{"compound": "TiNbSi₂", "space_group": "P4/mmm", "method": "PET-MAD-S 1.6 (machine-learned potential)", "G_Hill [GPa]": 47.68, "VRH-averaged elastic modulus E [GPa]": 127.4, "elastic tensor component C11 [GPa]": 201.7, "elastic tensor component C12 [GPa]": 165.1, "elastic tensor component C13 [GPa]": 23.37, "elastic tensor component C33 [GPa]": 336.6}
{"compound": "Co2PtPdSi2", "space_group": "P-4m2", "system": "+1.5% uniaxial strain along [001]", "method": "WC", "N(E) within ~0.2 eV of EF [states/eV per atom]": 0.529}
{"compound": "BaPbZr₂O₆", "space_group": "Pmm2", "system": "-1.5% biaxial strain in the (100) plane", "method": "MACE-MPA-0 (machine-learned potential)", "strain energy [meV/atom]": 6.207, "direction-averaged in-plane stress σip (positive for tension) [GPa]": -4.524}
{"compound": "ordered PbI₀.₂₅Cl₁.₇₅", "space_group": "Pm", "method": "LDA", "crystal density [g/cm3]": 6.568, "mean nearest-neighbor separation [Å]": 2.875, "a [Å]": 7.561, "lattice parameter b [Å]": 4.447, "angle β between the conventional lattice vectors a and c [deg]": 90.00}